Calculated properties

Q: What does transition-state theory on HSE06-D3(BJ)//r2SCAN+rVV10 give for the reaction Hf(NMe2)4 → HfC8H24N4(H)* (in which the surface's O-H bond parts, with what it took from the surface in brackets; Hf(NMe2)4 = tetrakis(dimethylamido)hafnium) at a full inhibitor layer of (dimethylamino)dimethyl(3,3,3-trifluoropropyl)silane (bound by SiMe2(C2H4CF3)(NMe2) + H* → SiC5H10F3* + C2H7N; 1.7 per nm²), less one molecule per cell, on amorphous HfO2 with 6.7 OH/nm² (1.19 nm² cell, gas at 10 Pa) (remark: not checked against measurements; one patch of a glass that a learned potential made; with estimated vibrations)?
A: The log10 of the rate constant of the reaction from the adsorbed state in s⁻¹ (250 °C) is 8.0.

Task: estimate the transition-state theory on rev-vdW-DF2//r2SCAN+rVV10 result for the reaction Hf(MeCp)2Me2 → Hf(MeCp)Me2* + MeCp* (Hf(MeCp)2Me2 = dimethylbis(methylcyclopentadienyl)hafnium) at a full inhibitor layer of aniline (bound by aniline → C6H6N* + ½ H2; 1.9 per nm²) on clean Ru(0001) (1.57 nm² cell, gas at 10 Pa) (remark: not checked against measurements; from a constrained structure, not a true saddle; other bonds change too; the product can fall back, so it assumes a further step that takes 1 s; with estimated vibrations).
Answer: log10 of the net rate per site in s⁻¹, ignoring competing reactions (150 °C) -15.3, log10 of the net rate per site in s⁻¹, ignoring competing reactions (250 °C) -15.2 and log10 of the net rate per site in s⁻¹, ignoring competing reactions (350 °C) -15.1

Task: estimate the r2SCAN+rVV10 result for the reaction C3H7O* + H2 → iPrOH + H* at a full inhibitor layer of isopropanol (bound by iPrOH → C3H7O* + ½ H2; 4.0 per nm²) on bare W(110) (1.48 nm² cell).
Answer: Bader charge of the reacting O atom at the transition state -1.16 e

Q: What does transition-state theory on optB88-vdW//r2SCAN+rVV10 give for the reaction Al(iBu)3 → AlC8H18* + C4H8* + H* (in which further bonds part too; Al(iBu)3 = triisobutylaluminium) on clean Cu(111) (1.48 nm² cell, gas at 10 Pa) (remark: r2SCAN+rVV10 missed its lab check on sticking probabilities; a lower path may exist)?
A: The Arrhenius activation energy of the reaction from the adsorbed state (250 °C) is 0.83 eV, the log10 of the rate constant of the reaction from the adsorbed state in s⁻¹ (250 °C) is 4.4 and the log10 of the reaction probability per collision (250 °C) is 0.0.